Calculated properties

According to SOGGA, a slab model of the (10-10) surface of In2Rh2Sn (about 8 Å thick (on the ordered crystal's own axes), with Pb for the outermost In) has an electron work function of 4.2 eV.
According to revTPSS, a substitutional Cd impurity at the In site (site 2 of 2) in In3Mg12Pt (P4/mmm) (1 in 6) (remark: doubtful: it includes the strain energy of another functional's geometry) has a substitution energy E_sub of 0.2 eV.
According to rVV10, a substitutional I impurity at the Te site (site 4 of 5) in HfSeTe (Cm) (1 in 10) has a substitution energy E_sub of -0.6 eV.
According to PBEsol+D3(BJ), As3Ba2Ge2P (C2) has a formation energy from the elements of -0.6 eV per atom.
According to PET-OMat-S (machine-learned potential), Co3Zn (R-3m) has a formation energy from the elements of 0.0 eV per atom.
According to r2SCAN+rVV10, a neutral Nb-site vacancy in double perovskite AlCa2NbO6 (40-atom cell) has a total magnetic moment per cell of 5 μ_B and a maximum local spin moment of 0.662 μ_B.
According to sX-LDA, a BeNaP(100) slab (P4/nmm) (13.1 Å film) has a conduction band minimum below the vacuum level of 2.5 eV.
According to r2SCAN, Ru3ScTi2 (P4/mmm) has a formation energy from the elements of -0.8 eV per atom.